* AlInTe2 (space group I4/mcm, #140): TASK hole mass (harmonic mean over directions) 0.364 m_e
* Ga2Al5P6As (space group R3m, #160), at p = 3 GPa: r²SCAN hole mass (harmonic mean over directions) 0.405 m_e
* TiO3 (space group Cmcm, #63): LDA (remark: doubtful) hole mass (harmonic mean over directions) 2.998 m_e
* perovskite BiSrO3: PBEsol (remark: doubtful) hole mass (harmonic mean over directions) 0.945 m_e